DFT results

Ag3Pt [Pm-3m, cubic], biaxially strained by +2.25% in the (001) plane by PBEsol (remark: doubtful) => DOS within ~0.2 eV of EF 0.279 states/eV per atom
PS3Ti [R-3, rhombohedral], biaxially strained by -1% in the (0001) plane by LDA => DOS within ~0.2 eV of EF 0.558 states/eV per atom, near-EF spin polarization 9.47 %, max. atomic spin moment ms 0.287 Bohr magnetons
GePb [F-43m, cubic] by PBE+SOC => DOS within ~0.2 eV of EF 0.170 states/eV per atom, mean Fermi velocity ⟨vF⟩ 8.000 10⁵ m/s
BaS3Ta [P63/mmc, hexagonal] by revPBE => DOS within ~0.2 eV of EF 0.315 states/eV per atom, modulus of rigidity (Hill average) 11.73 GPa, E_VRH 32.42 GPa, elastic constant C11 74.35 GPa, elastic constant C12 29.30 GPa, elastic constant C13 19.08 GPa
PbGe5C2 [P3m1] by optB86b-vdW => DOS within ~0.2 eV of EF 0.219 states/eV per atom
Mn2Pd3Ag3 [I4mm], -0.75% uniaxial strain along [001] by PBE => DOS within ~0.2 eV of EF 0.337 states/eV per atom, near-EF spin polarization -8.01 %, max. atomic spin moment ms 4.011 Bohr magnetons, ΔE vs. the undeformed cell 0.298 meV/atom, σ (uniaxial, tension positive) -0.617 GPa
AgCo [R-3m, rhombohedral] by PBE => DOS within ~0.2 eV of EF 0.993 states/eV per atom, mean Fermi velocity ⟨vF⟩ 3.520 10⁵ m/s, near-EF spin polarization -70.53 %, max. atomic spin moment ms 1.798 Bohr magnetons
AuAlTe2 [P3m1], -1.2% biaxial strain in the (0001) plane by PBEsol => DOS within ~0.2 eV of EF 0.290 states/eV per atom, mean Fermi velocity ⟨vF⟩ 3.270 10⁵ m/s, ΔE vs. the undeformed cell 2.159 meV/atom, direction-averaged in-plane stress σip (positive for tension) -0.941 GPa
AuLiSb [P4/nmm, tetragonal], -3% biaxial strain in (100), no Poisson relaxation by SCAN => DOS within ~0.2 eV of EF 0.453 states/eV per atom
CN2Nb2Ti [Imm2, orthorhombic] by LAK => DOS within ~0.2 eV of EF 0.318 states/eV per atom
PbSe2Ta [P-6m2, hexagonal] by PBE => DOS within ~0.2 eV of EF 0.414 states/eV per atom, mean Fermi velocity ⟨vF⟩ 5.080 10⁵ m/s
Al5Ga [C2/m, monoclinic] by PBEsol => DOS within ~0.2 eV of EF 0.402 states/eV per atom
CdPt3 [Pm-3m, cubic] by r2SCAN => DOS within ~0.2 eV of EF 0.893 states/eV per atom, mean Fermi velocity ⟨vF⟩ 4.468 10⁵ m/s, modulus of rigidity (Hill average) 57.60 GPa, E_VRH 158.4 GPa, elastic constant C11 262.0 GPa, elastic constant C12 187.1 GPa
gallium-II [I-43d, cubic], uniaxially strained by +3% along [110] by PBE => DOS within ~0.2 eV of EF 0.433 states/eV per atom, σ (uniaxial, tension positive) 1.063 GPa
AuCuSn8 [C222], +2% uniaxial strain along [100] by PBE (remark: doubtful) => DOS within ~0.2 eV of EF 0.458 states/eV per atom
AuIn4 [C2/m, monoclinic] by PBEsol => DOS within ~0.2 eV of EF 0.394 states/eV per atom
N3NbTaTi [Imm2, orthorhombic], uniaxially strained by +1% along [010] by r2SCAN => DOS within ~0.2 eV of EF 0.388 states/eV per atom, ΔE vs. the undeformed cell 1.951 meV/atom, σ (uniaxial, tension positive) 5.964 GPa
AlCu [R-3m, rhombohedral], biaxially strained by -2% in the (0001) plane by PBEsol => DOS within ~0.2 eV of EF 0.320 states/eV per atom, mean Fermi velocity ⟨vF⟩ 8.846 10⁵ m/s, ΔE vs. the undeformed cell 8.903 meV/atom, direction-averaged in-plane stress σip (positive for tension) -5.449 GPa
CoFeNiPd [Pmmm, orthorhombic], biaxially strained by -1.5% in the (100) plane by r2SCAN => DOS within ~0.2 eV of EF 0.452 states/eV per atom, near-EF spin polarization -41.00 %, max. atomic spin moment ms 3.120 Bohr magnetons
NiPtRu2 [P3m1, trigonal] by PBE => DOS within ~0.2 eV of EF 1.356 states/eV per atom, mean Fermi velocity ⟨vF⟩ 3.037 10⁵ m/s, isotropically averaged Drude plasma energy 6.082 eV, intraband plasma energy for polarisation parallel to the basal plane 6.406 eV, ρ0λ averaged over transport directions 6.037 10⁻¹⁶ Ω m², in-plane ρλ product 5.598 10⁻¹⁶ Ω m²
R8 germanium, +3% biaxial strain in (0001), no Poisson relaxation by GFN1-xTB (tight binding) => DOS within ~0.2 eV of EF 0.098 states/eV per atom, ΔE vs. the undeformed cell 17.34 meV/atom, direction-averaged in-plane stress σip (positive for tension) 3.658 GPa
LaCuPb [P63/mmc] by rev-vdW-DF2 (remark: doubtful) => DOS within ~0.2 eV of EF 0.286 states/eV per atom
PdCu2Sn [P-6m2] by r2SCAN => DOS within ~0.2 eV of EF 0.437 states/eV per atom, mean Fermi velocity ⟨vF⟩ 7.851 10⁵ m/s
SnTe4Zr [P-4m2, tetragonal] by LAK => DOS within ~0.2 eV of EF 0.449 states/eV per atom